First-principles data

the combined attack of HF and H3O⁺ in water that cleaves the Nb–N bond of the oxidized niobium nitride surface model NbO(OH)2-NHNbO(OH)2 (via initial addition of the incoming ligand to the metal, 1 M etchant as a preformed complex, 3 added explicit waters) was studied in ωB97M-V/SMD//B3LYP-D4 (remark: this method missed its lab check; the metal has fewer neighbors than in many solids, so may react far more easily than its film; the metal may hold too few waters; ωB97M-V's barriers on metals are below measured ones; forms with a further bridge, which can be much lower, were left out), where its maximum Gibbs energy rise from the reactants or any minimum to a later transition state at 25 °C equals 29.1 kJ mol⁻¹ and its decadic logarithm of the Eyring–Polanyi rate per bond in s⁻¹ at 25 °C with the pre-formed etchant complex at 1 mol dm⁻³ equals 7.7.
the aqueous cleavage of the Si-N bond of Si(NH2)3-N(SiH3)2 (a cluster model of silicon nitride) by water (helped by acetic acid) (3 further explicit waters, etchant at 1 mol/L, an alternative to the lowest path found, associative path) was studied in r²SCAN-D4/SMD//B3LYP-D4 (remark: this method missed its lab check; ωB97M-V's Si-N barriers are far below those from measured etch rates), where its maximum Gibbs energy rise from the reactants or any minimum to a later transition state at 25 °C equals 59.3 kJ mol⁻¹.
Si–Si bond rupture in aqueous medium with HF as the etching species (silicon represented by the cluster SiH2(SiH3)–SiH3) (microsolvated by 6 extra waters, 1 mol/L etchant, direct reaction without forming an adduct, not the most favorable path found) was studied in PBE0-D3(BJ)/SMD//B3LYP-D4 (remark: this method missed its lab check), where its maximum Gibbs energy rise from the reactants or any minimum to a later transition state at 25 °C equals 114.6 kJ mol⁻¹.
Si–N bond cleavage by aqueous OH⁻ in the silicon nitride cluster model SiF3-N(SiH3)2 (6 additional explicit water molecules, 1 M etchant, associative pathway, not the lowest path found) was studied in ωB97M-V/C-PCM//B3LYP-D4 (remark: this method missed its lab check; rough, as a constrained structure stands in for a saddle; ωB97M-V's Si-N barriers are far below those from measured etch rates), where its maximum Gibbs energy rise from the reactants or any minimum to a later transition state at 25 °C equals 82.9 kJ mol⁻¹.
Within r²SCAN-D4/SMD//B3LYP-D4, the aqueous-phase reaction in which the HO2⁻ anion oxidizes the Si-H bond of a Si(SiH3)3-H cluster used to model silicon (no extra waters treated explicitly, 1 molar etchant, oxidation in multiple steps) (remark: this method missed its lab check; B3LYP-D4 and ωB97M-V disagree, so the saddle may be misplaced; with so few waters the barrier may be far off) is found to have a maximum Gibbs energy rise from the reactants or any minimum to a later transition state at 25 °C of 23.8 kJ mol⁻¹ and a log10 of the per-bond transition state theory rate in s⁻¹ at 25 °C in 1 M etchant of 8.6.
OH⁻ attack on the Si-C bond of SiH-CH2 at one corner of cage Si4(CH2)6, the remaining corners capped with H, in water (cluster model of SiC) (adduct-free direct pathway, 1 M etchant, 3 added explicit waters) was studied in ωB97M-V/SMD//B3LYP-D4 (remark: this method missed its lab check), where its maximum Gibbs energy rise from the reactants or any minimum to a later transition state at 25 °C equals 131.2 kJ mol⁻¹, its log10 of the per-bond transition state theory rate in s⁻¹ at 25 °C in 1 M etchant equals -10.2 and its decimal logarithm of the second-order Eyring rate coefficient per bond in dm³ mol⁻¹ s⁻¹ at 25 °C and infinite dilution equals -10.2.
the aqueous reaction in which water splits the Si-O bond of the Ti-silicate cluster SiF3-OTi(OH)3 (alternative associative route rather than the lowest found, in neat water with 3 additional explicit waters) was studied in r²SCAN-D4/SMD//B3LYP-D4 (remark: this method missed its lab check; the metal has fewer neighbors than in many solids, so may react far more easily than its film; the metal may hold too few waters; forms with a further bridge, which can be much lower, were left out), where its maximum Gibbs energy rise from the reactants or any minimum to a later transition state at 25 °C equals 56.0 kJ mol⁻¹.
Within ωB97M-V/SMD//B3LYP-D4, the aqueous reaction of water with the SiO2 model cluster Si(OH)2F-OSi(OH)3 that breaks the Si–O bond (alternative associative route rather than the lowest found, in neat water with 2 additional explicit waters) (remark: this method missed its lab check) is found to have a maximum Gibbs energy rise from the reactants or any minimum to a later transition state at 25 °C of 59.0 kJ mol⁻¹.